Calculated properties

| compound | system | functional | remark | core-level Hf 4f binding-energy shift (relative to the same atom without the defect) [eV] | initial-state part of the Hf 4f shift (relative to the same atom without the defect) [eV] | final-state (screening) part of the Hf 4f shift (relative to the same atom without the defect) [eV] |
|---|---|---|---|---|---|---|
| orthorhombic Hf0.5Zr0.5O2(100) on amorphous SiO2 | Hf atom (bonded to 7 O at 1.99 to 2.61 Å and 1 F at 2.17 Å; bonded to the added F; 0.7 Å into the orthorhombic Hf0.5Zr0.5O2 from the interface) at an O vacancy with added F (charge +1; 0.7 Å into the orthorhombic Hf0.5Zr0.5O2 from the interface) in a stack | PBEsol ΔSCF on HSE06 geometries | atoms' shifts narrowly missed their lab check; one small model of the interface; the alloy is an ordered stand-in; the frozen core made Hf's shifts 21% too large in test molecules | 0.69 | 0.70 | -0.01 |